Computed values

crystal	case	functional	remark	initial-state oxygen 1s core-electron binding energy minus its mean value in the film without defects [eV]	O 1s BE shift (initial state only, same atom, defective minus pristine) [eV]
amorphous In-Ga-Zn oxide (In:Ga:Zn = 3:1:2)	O atom (bonded to 3 In and 1 Zn; 3.60 Å from the defect) at interstitial H (charge +1; as a hydroxyl; nearest metals Zn at 2.3 Å, Zn at 2.5 Å, Zn at 2.8 Å, Ga at 3.1 Å and Zn at 3.1 Å)	r2SCAN meta-GGA	not checked against measurements; a learned potential made the glass; without the cell's charged background, about 0.2 eV higher per unit of positive charge; with the core hole its sign may differ	-0.03	-0.17
amorphous indium-gallium oxide (1:5 In:Ga)	O atom (bonded to 3 Ga; 2.87 Å from the defect) at an O vacancy (charge 0; the missing O was bonded to 3 Ga; nearest metals Ga at 1.5 Å, Ga at 1.5 Å, Ga at 3.4 Å, Ga at 3.7 Å and Ga at 3.7 Å)	r2SCAN meta-GGA	not checked against measurements; a learned potential made the glass; includes a lasting rearrangement of the glass; with the core hole its sign may differ	0.03	-0.12
amorphous In-Ga-Zn oxide (In:Ga:Zn = 3:2:1)	O atom (bonded to 2 In and 1 Zn; 2.55 Å from the defect) at an O vacancy (charge 0; the missing O was bonded to 1 Ga and 3 Zn; nearest metals Zn at 1.6 Å, Ga at 1.7 Å, Zn at 2.3 Å, Zn at 2.5 Å and In at 3.2 Å)	r2SCAN meta-GGA	not checked against measurements; a learned potential made the glass; with the core hole its sign may differ	-0.70	0.11
amorphous gallium-zinc oxide (1:2 Ga:Zn)	O atom (bonded to 3 Zn; 3.95 Å from the defect) at an O vacancy (charge +2; the missing O was bonded to 1 Ga and 2 Zn; nearest metals Zn at 2.4 Å, Ga at 2.4 Å, Zn at 3.0 Å, Zn at 3.2 Å and Zn at 3.5 Å)	r2SCAN meta-GGA	not checked against measurements; a learned potential made the glass; without the cell's charged background, about 0.2 eV higher per unit of positive charge; with the core hole its sign may differ	-0.63	0.05
amorphous In-Zn oxide (In:Zn = 1:3)	O atom (bonded to 1 In and 3 Zn; 3.25 Å from the defect) (the lower in shift of 2 such) at an O vacancy holding one H (charge +1; as H on metal; the missing O was bonded to 1 In and 3 Zn; nearest metals Zn at 2.0 Å, Zn at 2.1 Å, In at 2.4 Å, Zn at 2.8 Å and Zn at 3.4 Å)	r2SCAN meta-GGA	not checked against measurements; a learned potential made the glass; without the cell's charged background, about 0.2 eV higher per unit of positive charge; with the core hole its sign may differ	0.20	-0.02
amorphous gallium-zinc oxide (5:1 Ga:Zn)	O atom (bonded to 2 Ga and 1 Zn; 3.63 Å from the defect) at an O vacancy holding one H (charge +1; as H on metal; the missing O was bonded to 2 Ga and 1 Zn; nearest metals Ga at 1.7 Å, Zn at 2.0 Å, Ga at 2.5 Å, Ga at 2.8 Å and Ga at 3.2 Å)	r2SCAN meta-GGA	not checked against measurements; a learned potential made the glass; without the cell's charged background, about 0.2 eV higher per unit of positive charge; with the core hole its sign may differ	-0.38	0.12
amorphous gallium-zinc oxide (1:1 Ga:Zn)	O atom (bonded to 1 Ga and 3 Zn; 3.82 Å from the defect) at an O vacancy (charge +2; the missing O was bonded to 1 Ga and 2 Zn; nearest metals Zn at 1.9 Å, Ga at 2.4 Å, Zn at 2.4 Å, Ga at 2.7 Å and Zn at 2.8 Å)	r2SCAN meta-GGA	not checked against measurements; a learned potential made the glass; without the cell's charged background, about 0.2 eV higher per unit of positive charge; with the core hole its sign may differ	0.41	-0.19
amorphous indium gallium zinc oxide with an atomic ratio of In:Ga:Zn = 2:3:1	O atom (bonded to 3 Ga; 1.86 Å from the defect) at an O vacancy holding two H (charge +2; as one H on metal and a hydroxyl; the missing O was bonded to 1 In and 2 Ga; nearest metals Ga at 1.9 Å, In at 1.9 Å, Ga at 3.1 Å, Ga at 3.2 Å and Ga at 3.6 Å)	r2SCAN meta-GGA	not checked against measurements; a learned potential made the glass; includes a lasting rearrangement of the glass; without the cell's charged background, about 0.2 eV higher per unit of positive charge; with the core hole its sign may differ	0.13	-0.33
amorphous In-Ga oxide (In:Ga = 3:1)	O atom (bonded to 1 In and 2 Ga; 3.08 Å from the defect) at interstitial H (charge -1; as H on metal; nearest metals In at 1.9 Å, In at 2.0 Å, Ga at 2.7 Å, In at 3.2 Å and In at 3.2 Å)	r2SCAN meta-GGA	not checked against measurements; a learned potential made the glass; usually not the lowest form at this charge; includes a lasting rearrangement of the glass; without the cell's charged background, about 0.2 eV higher per unit of positive charge; with the core hole its sign may differ	0.33	0.03
amorphous In-Ga-Zn oxide (In:Ga:Zn = 2:1:3)	O atom (bonded to 2 Ga and 1 Zn; to 1 Ga and 2 Zn without the defect; 2.78 Å from the defect) at an O vacancy with one H 2.2 Å away (charge -1; as H on metal; the missing O was bonded to 1 Ga and 2 Zn; the metals nearest to the vacant site are In at 1.6 Å, In at 1.8 Å, Ga at 2.5 Å, Zn at 2.6 Å and Zn at 3.2 Å)	r2SCAN meta-GGA	not checked against measurements; a learned potential made the glass; the structure isn't a minimum in HSE06; metals trap two of the electrons, and in HSE06 such forms are almost never as stable as charge +1; includes a lasting rearrangement of the glass; without the cell's charged background, about 0.2 eV higher per unit of positive charge; with the core hole its sign may differ	-0.33	0.11
amorphous indium gallium zinc oxide with an atomic ratio of In:Ga:Zn = 2:1:2	O atom (bonded to 3 In and 1 Ga; 3.98 Å from the defect) at interstitial H (charge +1; as a hydroxyl; nearest metals Zn at 2.4 Å, Zn at 2.5 Å, Zn at 2.5 Å, In at 2.6 Å and In at 3.0 Å)	r2SCAN meta-GGA	not checked against measurements; a learned potential made the glass; includes a lasting rearrangement of the glass; without the cell's charged background, about 0.2 eV higher per unit of positive charge; with the core hole its sign may differ	-0.20	-0.26
amorphous InGaZnO4	O atom (neighbours Ga at 1.84 Å (which has 4 O), Zn at 1.93 Å (4 O), Zn at 2.04 Å (4 O); 2.97 Å from the defect) at an O vacancy holding one H (charge -1; as H on metal; the missing O was bonded to 1 Ga and 3 Zn; nearest metals Zn at 1.6 Å, Zn at 1.8 Å, Ga at 1.9 Å, Zn at 2.0 Å and In at 3.4 Å)	r2SCAN meta-GGA	not checked against measurements; a learned potential made the glass; metals trap two of the electrons, and in HSE06 such forms are almost never as stable as charge +1; without the cell's charged background, about 0.2 eV higher per unit of positive charge; with the core hole its sign may differ	-0.28	-0.45